Simulation summary

Within HSE, Si on Hf's site in a stack of monoclinic HfO2(010) between TiN(001) electrodes with 3.7 more O per nm² (3.6 Å from the electrode's outer plane at interface 1, in the monoclinic HfO2, at a site bonded to 6 O, 9.4×10¹³ per cm²) (remark: one site in one model) is found to have a ΔN_Bader of the electrode due to the defect (positive for electrons gained) of 0.08 and a QTAIM atomic charge of Si of 3.29 e.
an O vacancy in a sandwich of monoclinic HfO2(001) between TaN(001) electrodes (at interface 2, 1.9 Å away from the last atomic plane of the electrode, bonded to 2×Hf and 1×Ta, 7.5×10¹³ cm⁻²) was studied in r²SCAN (remark: one site in one model; includes another atom's leaving its site; unstable Bader basins), where its ΔN_Bader of the electrode due to the defect (positive for electrons gained) equals 0.94.
an O vacancy in a stack of amorphous Al2O3 between Mo(110) electrodes with 6.2 more O per nm² (5.9 Å from the electrode's outer plane at interface 2, in the amorphous Al2O3, at a site bonded to 3 Al, 8.9×10¹³ per cm²) was studied in HSE (remark: one site in one model; unstable Bader basins), where its ΔN_Bader of the electrode due to the defect (positive for electrons gained) equals 0.01.
Within r²SCAN, O interstitial in an Ru(0001)/amorphous Al2O3/Ru(0001) stack (distance to the outermost electrode plane 1.4 Å, interface 2, sheet density 10.5×10¹³ cm⁻²) (remark: one site in one model) is found to have a ΔN_Bader of the electrode due to the defect (positive for electrons gained) of -1.05, a d_min of the O atom (bond to Al) of 1.72 angstrom and a QTAIM atomic charge of O of -1.34 e.
Within r²SCAN, an interstitial hydrogen atom in a metal–insulator–metal structure of orthorhombic Hf0.5Zr0.5O2 and W(001) electrodes (distance to the outermost electrode plane 1.5 Å, interface 2, sheet density 7.5×10¹³ cm⁻²) (remark: one site in one model) is found to have a ΔN_Bader of the electrode due to the defect (positive for electrons gained) of -0.41, a d_min of the H atom (bond to W) of 1.81 angstrom and a QTAIM atomic charge of H of -0.59 e.
interstitial O in a stack of amorphous SiO2 sandwiched between W(110) electrodes, with an excess of 1.8 O per nm² (distance to the outermost electrode plane 2.0 Å, interface 2, sheet density 8.8×10¹³ cm⁻²) was studied in r²SCAN (remark: one site in one model), where its ΔN_Bader of the electrode due to the defect (positive for electrons gained) equals -0.29, its d_min of the O atom (bond to Si) equals 1.6 angstrom and its QTAIM atomic charge of O equals -1.46 e.
Within LAK, single missing O atom in a stack of amorphous ZrO2 between two Pt(111) electrodes (at interface 2, 2.1 Å away from the last atomic plane of the electrode, bonded to 1×Pt and 3×Zr, 9.9×10¹³ cm⁻²) (remark: one site in one model; run without spin) is found to have a ΔN_Bader of the electrode due to the defect (positive for electrons gained) of 1.00.
an O vacancy in a stack of amorphous SiO2 sandwiched between Ru(0001) electrodes, with an excess of 1.1 O per nm² (at interface 1, 2.0 Å away from the last atomic plane of the electrode, bonded to 1×Ru and 1×Si, 10.5×10¹³ cm⁻²) was studied in r²SCAN (remark: one site in one model), where its ΔN_Bader of the electrode due to the defect (positive for electrons gained) equals 0.55 and its min. Si-Ru dist. across vacancy equals 2.51 angstrom.
F on O's site in a stack of amorphous Al2O3 between Pt(111) electrodes (2.5 Å from the electrode's outer plane at interface 1, at a site bonded to 2 Al + 1 Pt, 9.9×10¹³ per cm²) was studied in r²SCAN (remark: one site in one model), where its ΔN_Bader of the electrode due to the defect (positive for electrons gained) equals 0.42, its d_min of the F atom (bond to Al) equals 1.88 angstrom and its QTAIM atomic charge of F equals -0.93 e.
an O vacancy in a stack of orthorhombic Hf0.5Zr0.5O2 between TiN(111) electrodes (1.1 Å from the electrode's outer plane at interface 1, at a site bonded to 3 Ti + 1 Zr, 6.3×10¹³ per cm²) was studied in GGA-PBEsol (remark: one site in one model), where its ΔN_Bader of the electrode due to the defect (positive for electrons gained) equals 0.81.
substitutional C at the O site in amorphous HfO2 between two Pt(111) electrodes (at interface 1, 1.2 Å away from the last atomic plane of the electrode, bonded to 2×Hf and 1×Pt, 9.9×10¹³ cm⁻²) was studied in r²SCAN (remark: one site in one model; the defect moves or rebonds away from this site; includes another atom's leaving its site), where its ΔN_Bader of the electrode due to the defect (positive for electrons gained) equals 1.37, its d_min of the C atom (bond to O) equals 1.27 angstrom and its QTAIM atomic charge of C equals 0.61 e.
Within GGA-PBEsol, O interstitial in an Ru(0001)/amorphous HfO2/Ru(0001) stack (distance to the outermost electrode plane 2.2 Å, interface 1, sheet density 10.5×10¹³ cm⁻²) (remark: one site in one model) is found to have a ΔN_Bader of the electrode due to the defect (positive for electrons gained) of -0.87 and a QTAIM atomic charge of O of -1.24 e.